According to r²SCANh, trigonal K3SmSb2O6 (P-3m1) (remark: 4f levels left out) has a calculated lowest direct bandgap of 4.30 eV.
According to r²SCAN, MnSnF6 (R-3) has a calculated lowest direct bandgap of 2.20 eV and a calculated E_gap with SO coupling of 2.20 eV.
According to HSE, Li3LaBi2 (P-3m1) has a calculated lowest direct bandgap of 1.06 eV, a density of 6.59 g/cm³ and an energy above the lowest-energy combination of other phases of -31 meV atom⁻¹.
At the HSE level, monoclinic AgCuGeSe3 (Cc) shows a calculated lowest direct bandgap of 0.57 eV, a density of 5.59 g/cm³ and an energy above the lowest-energy combination of other phases of 10 meV atom⁻¹.
According to HSE, cubic perovskite PTO has a calculated lowest direct bandgap of 2.74 eV and a calculated E_gap with SO coupling of 2.69 eV.
According to HSE, α-boron suboxide has a calculated lowest direct bandgap of 2.80 eV.
At the HSE level, rhombohedral ordered ZnTe0.5Se0.5 (R3m) shows a calculated lowest direct bandgap of 1.47 eV, a calculated E_gap with SO coupling of 1.18 eV, a density of 5.38 g/cm³ and an energy above the lowest-energy combination of other phases of 30 meV atom⁻¹. When ZnTe0.5Se0.5 (alloy, F-43m) is measured, the band gap is 2.3 eV.
According to HSE, Ga2GeTe (I-42d) has a calculated lowest direct bandgap of 0.96 eV, a density of 5.27 g/cm³ and an energy above the lowest-energy combination of other phases of -18 meV atom⁻¹.